- amorphous InGaZnO_x (In/Ga/Zn molar ratio 2/1/3), Zn atom (bonded to 5 O; to 4 O without the defect; 2.71 Å from the defect) at interstitial H (charge +1; as a hydroxyl; nearest metals In at 2.4 Å, Zn at 2.4 Å, Zn at 2.5 Å, Zn at 2.6 Å and Zn at 2.7 Å): LAK on r²SCAN geometries (remark: such values missed their lab check; a learned potential made the glass) QCC C_Q for Zn-67 -25.8 MHz
- a-Ga-Zn-O (cation ratio Ga:Zn = 1:2), Zn atom (bonded to 4 O; to 5 O without the defect; 3.76 Å from the defect) at an O vacancy holding one H (charge -1; as H on metal; the missing O was bonded to 1 Ga and 3 Zn; nearest metals Zn at 1.3 Å, Ga at 1.7 Å, Zn at 2.0 Å, Zn at 2.1 Å and Zn at 3.2 Å): HSE06 on r²SCAN geometries (remark: such values missed their lab check; a learned potential made the glass; it may ionize in a larger cell; metals trap two of the electrons, and in HSE06 such forms are almost never as stable as charge +1) QCC C_Q for Zn-67 -34.5 MHz
- a-In-Zn-O (cation ratio In:Zn = 1:2), Zn atom (bonded to 4 O; 3.43 Å from the defect) at an O vacancy (charge 0; the missing O was bonded to 1 In and 2 Zn; nearest metals Zn at 1.6 Å, Zn at 1.6 Å, In at 1.9 Å, Zn at 3.3 Å and Zn at 3.4 Å): r²SCAN (remark: such values missed their lab check; a learned potential made the glass) QCC C_Q for Zn-67 -16.4 MHz, asymmetry parameter of the nuclear quadrupole interaction 0.13
- amorphous In-Zn oxide (In:Zn = 1:5), Zn atom (bonded to 4 O at 1.95 to 2.01 Å), defect-free, quenched sample 4: r²SCAN with semicore states (remark: such values missed their lab check; a learned potential made the glass) QCC C_Q for Zn-67 15.7 MHz
- amorphous Ga-Zn oxide (Ga:Zn = 1:5), Zn atom (bonded to 4 O; 3.90 Å from the defect) at interstitial H (charge -1; as H on metal; nearest metals Zn at 1.7 Å, Zn at 1.7 Å, Ga at 2.9 Å, Zn at 3.2 Å and Zn at 3.2 Å): HSE06 on r²SCAN geometries (remark: such values missed their lab check; a learned potential made the glass; usually not the lowest form at this charge) QCC C_Q for Zn-67 -15.2 MHz
- amorphous InGaZnO_x (In/Ga/Zn molar ratio 1/4/1), Zn atom (bonded to 5 O; 3.54 Å from the defect) at interstitial H (charge +1; as a hydroxyl; nearest metals Ga at 2.3 Å, Zn at 2.3 Å, Ga at 2.4 Å, Ga at 2.5 Å and In at 2.8 Å): LAK on r²SCAN geometries (remark: such values missed their lab check; a learned potential made the glass) QCC C_Q for Zn-67 -23.4 MHz
- amorphous InGaZnO_x (In/Ga/Zn molar ratio 1/3/6), Zn atom (bonded to 4 O; 3.73 Å from the defect) (the higher in coupling of 2 such) at an O vacancy (charge 0; the missing O was bonded to 1 In, 1 Ga and 2 Zn; nearest metals Zn at 1.6 Å, Zn at 1.7 Å, In at 2.2 Å, Ga at 2.4 Å and Zn at 2.8 Å): LAK on r²SCAN geometries (remark: such values missed their lab check; a learned potential made the glass) QCC C_Q for Zn-67 21.5 MHz
- amorphous In-Ga-Zn oxide (In:Ga:Zn = 1:1:2), Zn atom (bonded to 4 O at 1.86 to 2.01 Å), defect-free, quenched sample 8: r²SCAN with semicore states (remark: such values missed their lab check; a learned potential made the glass) QCC C_Q for Zn-67 -17.8 MHz
- a-In-Zn-O (cation ratio In:Zn = 1:3), Zn atom (bonded to 4 O; 2.43 Å from the defect) at interstitial H (charge -1; as a hydroxyl; nearest metals Zn at 2.4 Å, Zn at 2.7 Å, Zn at 2.7 Å, In at 2.8 Å and In at 2.9 Å): r²SCAN (remark: such values missed their lab check; a learned potential made the glass; it may ionize in a larger cell; metals trap two of the electrons, and in HSE06 such forms are almost never as stable as charge +1; includes a lasting rearrangement of the glass; the sign means little, as η is near 1) QCC C_Q for Zn-67 -19.8 MHz, asymmetry parameter of the nuclear quadrupole interaction 0.96
- a-In-Zn-O (cation ratio In:Zn = 2:1), Zn atom (bonded to 4 O at 1.94 to 2.08 Å), defect-free, quenched sample 4: r²SCAN with semicore states (remark: such values missed their lab check; a learned potential made the glass; the sign means little, as η is near 1) QCC C_Q for Zn-67 18.2 MHz
- a-In-Zn-O (cation ratio In:Zn = 1:1), Zn atom (with a share of the trapped electrons; neighbours O at 1.92, 2.00 and 2.16 Å; nearest metal In at 2.63 Å; 1.57 Å from the defect) at an O vacancy with one H 4.1 Å away (charge -1; as H on metal; the missing O was bonded to 2 In and 2 Zn; the metals nearest to the vacant site are Zn at 1.6 Å, In at 1.8 Å, In at 2.5 Å, In at 3.1 Å and Zn at 3.3 Å): r²SCAN (remark: such values missed their lab check; a learned potential made the glass; metals trap two of the electrons, and in HSE06 such forms are almost never as stable as charge +1; the sign means little, as η is near 1) QCC C_Q for Zn-67 20.6 MHz, asymmetry parameter of the nuclear quadrupole interaction 0.91
- amorphous InGaZnO_x (In/Ga/Zn molar ratio 1/1/4), Zn atom (bonded to 5 O at 1.91 to 2.46 Å), defect-free, quenched sample 6: LAK on r²SCAN geometries (remark: such values missed their lab check; a learned potential made the glass) QCC C_Q for Zn-67 21.4 MHz
- amorphous In-Ga-Zn oxide (In:Ga:Zn = 3:2:1), Zn atom (bonded to 4 O; 3.06 Å from the defect) at an O vacancy (charge 0; the missing O was bonded to 1 In, 2 Ga and 1 Zn; nearest metals In at 1.6 Å, Ga at 1.6 Å, Ga at 2.7 Å, Zn at 3.1 Å and Ga at 3.2 Å): r²SCAN (remark: such values missed their lab check; a learned potential made the glass; the structure isn't a minimum in HSE06) QCC C_Q for Zn-67 38.3 MHz, asymmetry parameter of the nuclear quadrupole interaction 0.44
- amorphous In-Ga-Zn oxide (In:Ga:Zn = 5:1:6), Zn atom (bonded to 4 O; 3.75 Å from the defect) at an O vacancy (charge +2; the missing O was bonded to 4 Zn; nearest metals Zn at 2.5 Å, Zn at 2.6 Å, Zn at 2.6 Å, Zn at 2.9 Å and Zn at 3.0 Å): LAK on r²SCAN geometries (remark: such values missed their lab check; a learned potential made the glass) QCC C_Q for Zn-67 23.8 MHz
- amorphous InGaZnO_x (In/Ga/Zn molar ratio 2/3/1), Zn atom (bonded to 4 O at 1.95 to 2.04 Å), defect-free, quenched sample 8: LAK on r²SCAN geometries (remark: such values missed their lab check; a learned potential made the glass) QCC C_Q for Zn-67 -20.0 MHz